Simulation summary

r²SCAN+rVV10 predicts that an O vacancy near the interface of SiO2 on a Si0.75Ge0.25(001) layer strained to the Si lattice (0.9 Å into the Si0.75Ge0.25 from interface 1, total charge 0, reaction: among the atoms of Si-Si + NH3, a step that breaks N-H and forms Si-H) (remark: one path at one site in one model; a more direct path may be much lower; not checked against measurements) has an energy of the transition state with respect to the neutral site plus free NH3 of -0.10 eV.